Relaxed structures from a DFT study of Al on La's site next to N on O's site in La2O3 (P-3m1); on the O site with 4 La at 2.37 to 2.45 Å

They can include metastable forms, forms that only their symmetry keeps from distorting, and reference structures, such as a clean host or a free molecule. Many lattices were held, and may come from another functional. Learned potentials proposed many of the starting structures, and made any amorphous part.

A supercell with the defect (1 Al, 47 La, 1 N and 71 O atoms, charge -1), relaxed in r2SCAN:
120
Lattice="0 13.6321 0 11.8057 -6.816 0 0 -6.816 -12.254" pbc="T T T"
O 4.239 -6.985 -12.179
O 7.882 -6.84 -12.215
O 9.823 -3.427 -12.227
O 2.042 -3.029 -12.153
O 7.797 -0.068 -12.191
O 0.019 0.125 -12.211
O 3.921 0.053 -12.234
O 5.917 3.401 -12.23
O 11.544 -0.24 -12.134
La 9.849 -7.955 -10.77
La 0.008 -4.536 -10.83
La 3.919 -4.524 -10.791
La 1.981 -1.091 -10.751
La 5.902 -1.119 -10.754
La 7.893 2.244 -10.765
La 1.938 5.714 -10.802
La 5.913 -7.958 -10.741
La 7.864 -4.596 -10.74
La 11.763 -4.531 -10.739
La 9.821 -1.156 -10.741
La 3.978 2.304 -10.749
O 1.961 -5.651 -10.162
O 7.92 -9.135 -10.094
O 11.797 -9.081 -10.091
O 9.828 -5.689 -10.058
O 7.809 -2.348 -10.092
O 5.908 1.144 -10.074
O 9.853 1.155 -10.076
O 1.977 1.255 -10.08
O 3.899 4.54 -10.063
O 5.892 -5.656 -10.046
O 3.967 -2.261 -10.045
O 0.015 4.524 -10.029
O 5.917 -7.957 -8.27
O 9.819 -7.961 -8.317
O 7.862 -4.576 -8.265
O 0.008 -4.535 -8.337
O 3.921 -4.542 -8.302
O 11.783 -4.548 -8.25
O 1.977 -1.091 -8.268
O 5.94 -1.132 -8.303
O 9.813 -1.132 -8.263
O 3.962 2.28 -8.267
O 7.891 2.259 -8.288
O 1.953 5.74 -8.331
La 11.796 -9.075 -7.678
La 3.961 -2.259 -7.662
La 9.867 1.147 -7.65
La 1.971 1.183 -7.664
La 3.901 4.575 -7.668
La 1.955 7.984 -7.662
La 5.88 -5.684 -7.635
La 9.829 -5.709 -7.615
La 7.872 -2.308 -7.638
La 5.926 1.122 -7.641
La 7.876 4.527 -7.646
La 0.014 4.564 -7.642
O 11.738 -6.884 -6.165
O 4.026 -0.022 -6.161
O 2 3.501 -6.218
O 7.882 -6.849 -6.088
O 1.958 -3.384 -6.13
O 5.879 -3.389 -6.105
O 9.789 -3.403 -6.106
O 7.832 0.013 -6.052
O 5.921 3.383 -6.092
O 9.868 3.421 -6.107
O 3.921 6.807 -6.107
O 0.014 6.859 -6.133
La 1.965 -1.152 -4.756
La 11.771 -4.524 -4.669
La 3.975 2.289 -4.746
La 9.833 -7.965 -4.626
La 7.877 -4.557 -4.59
La 3.938 -4.514 -4.593
La 5.91 -1.131 -4.624
La 9.833 -1.132 -4.598
La 7.854 2.251 -4.583
La 11.801 2.302 -4.6
La 1.978 5.711 -4.638
La 5.896 5.669 -4.598
O 1.992 1.139 -4.256
O 9.851 -5.673 -3.98
O 0.003 4.543 -4.008
O 3.931 4.484 -3.956
O 1.971 7.99 -3.959
O 7.883 -2.287 -3.944
O 0.065 -2.228 -3.941
O 3.877 -2.231 -3.948
O 9.842 1.143 -3.936
O 5.846 1.168 -3.922
O 7.853 4.523 -3.942
O 5.892 7.948 -3.945
Al 1.932 1.168 -2.412
O 5.931 -1.15 -2.215
O 1.989 -0.638 -2.197
O 3.525 2.022 -2.191
N 0.332 2.091 -2.19
O 1.977 5.725 -2.228
O 5.861 5.655 -2.154
O 9.813 5.658 -2.211
O 0.001 9.145 -2.165
O 3.938 9.145 -2.153
O 7.907 -4.572 -2.141
O 9.876 -1.159 -2.148
O 7.832 2.244 -2.132
La 0.098 4.415 -1.553
La 10.007 -5.69 -1.542
La 7.893 -2.289 -1.514
La 3.894 -2.141 -1.519
La 5.774 1.108 -1.507
La 9.853 1.141 -1.502
La 3.845 4.448 -1.525
La 7.855 4.534 -1.514
La 5.897 7.949 -1.505
La 1.964 7.985 -1.52
La 0.048 11.488 -1.521
O 5.716 3.304 -0.105
O 1.964 10.452 -0.125
O 9.931 -3.463 -0.037
